First-principles data

formula  space group  system  method  remark  lowest eigenvalue of the saddle-point elastic dipole tensor relative to the orientation-averaged ground state (positive for lattice expansion) [eV]  ΔP_2 (ΔP_1 ≤ ΔP_2 ≤ ΔP_3), principal values of the saddle-point elastic dipole minus the orientation-averaged ground-state dipole, positive = expansive [eV]  max. principal value of the migration dipole tensor, transition state minus orientational average of the ground state (> 0 for expansion) [eV]
anatase (titanium dioxide)  -  C(i) migration, path: the lowest for long-range travel, charge +4  HSE06  not checked against measurements  0.5  2.9  4.5
zinc-blende SiGe  -  Na(i) migration, an ordered alloy, path: the lowest for long-range travel, charge +1  r2SCAN  not checked against measurements  -4.7  5.5  5.5
Cu  Fm-3m  F migration by the interstitial mechanism, path: the lowest for long-range travel  r2SCAN  the same calculation in PBEsol missed its lab check  -4.4  2.2  2.2
hexagonal gallium nitride  -  F(i) migration, path: the lowest for long-range travel along one line, charge -1  PBEsol  a rival form or path lies close; not checked against measurements  -9.0  9.0  9.0
bixbyite indium oxide  -  indium-vacancy-assisted migration of indium-site beryllium, path: the lowest for long-range travel, charge -4  PBEsol  the pair may not be bound; a rival form or path lies close; not checked against measurements  -4.2  -1.7  7.6
monoclinic hafnium oxide  P21/c  P(i) migration, path: the lowest for long-range travel within one plane, charge -1  r2SCAN  not checked against measurements  3.4  18.4  22.3
monoclinic zirconia  -  In(i) migration, path: the lowest for long-range travel within one plane, charge +1  r2SCAN  a rival form or path lies close; not checked against measurements  -11.6  13.9  15.8
4H-silicon carbide  -  P(i) migration, path: the lowest for long-range travel within one plane, charge -1  r2SCAN  a rival form or path lies close; not checked against measurements  -16.7  -6.1  6.2
fcc rhodium  -  C(i) migration, path: the lowest for long-range travel  RPBE  the same calculation in PBEsol missed its lab check  -4.9  9.5  9.5
zinc-blende GaP  F-43m  Si migration by the vacancy mechanism, path: the lowest for long-range travel, on Ga's site, paired with a vacancy of Ga, charge -2  r2SCAN  not checked against measurements  -5.2  -3.4  5.3
ZrSiO4  I41/amd  B migration by the interstitial mechanism, path: the lowest for long-range travel along one line, charge +3  PBEsol  not checked against measurements  -5.0  4.2  6.8
wurtzite aluminum nitride  -  W(i) migration, path: the lowest for long-range travel within one plane, charge +2  PBEsol  the supercell may bias an open shell's anisotropy; not checked against measurements  -0.5  11.6  14.4
face-centered cubic iridium  -  iridium-vacancy-assisted migration of iridium-site niobium, path: the lowest for long-range travel  PBEsol  a rival form or path lies close; this method missed its lab check  -4.4  6.4  21.1
rutile SnO2  P42/mnm  Ga migration by the interstitial mechanism, path: the lowest for long-range travel along one line, charge +3  HSE06  not checked against measurements  2.6  2.6  4.2
CaF2-type cobalt disilicide  -  cobalt-vacancy-assisted migration of cobalt-site magnesium, path: the lowest for long-range travel  RPBE  not checked against measurements  0.4  6.7  8.4
body-centered cubic molybdenum  -  H(i) migration, path: the lowest for long-range travel  r2SCAN  the same calculation in PBEsol missed its lab check  -2.4  0.0  2.8
hexagonal lanthanum oxide  P-3m1  lanthanum-vacancy-assisted migration of lanthanum-site tin, path: the lowest for long-range travel within one plane, charge -2  PBEsol  a rival form or path lies close; depends on the cell's size; not checked against measurements  2.4  11.6  18.4
IGZO  P2/m  Ca(i) migration, with its cations ordered, path: the lowest for long-range travel along one line, charge +2  PBEsol  a rival form or path lies close; not checked against measurements  -1.5  1.0  1.5
W  Im-3m  Mg migration by the vacancy mechanism, path: the lowest for long-range travel, on W's site, paired with a vacancy of W  r2SCAN  the same calculation in PBEsol missed its lab check  -3.4  2.8  5.9
C  Fd-3m  K migration by the interstitial mechanism, path: the lowest for long-range travel, charge +1  HSE06  a doubtful electronic state; the same calculation in r2SCAN missed its lab check  -31.8  -26.1  74.9
HfSiO4  I41/amd  In migration by the interstitial mechanism, path: the lowest for long-range travel along one line, charge +3  PBEsol  a rival form or path lies close; not checked against measurements  -18.9  4.7  6.1
C54 TiSi2  Fddd  Ta migration by the vacancy mechanism, path: the lowest for long-range travel, on Ti's site, paired with a vacancy of Ti  RPBE  a rival form or path lies close; not checked against measurements  0.6  9.7  16.1
rutile GeO2  P42/mnm  As migration by the interstitial mechanism, path: the lowest for long-range travel along one line, charge +3  HSE06  a rival form or path lies close; not checked against measurements  -19.9  1.0  17.4
hcp titanium  -  titanium-vacancy-assisted migration of titanium-site germanium, path: the lowest for long-range travel within one plane  r2SCAN  a rival form or path lies close; the same calculation in PBEsol missed its lab check  -2.2  -1.5  8.9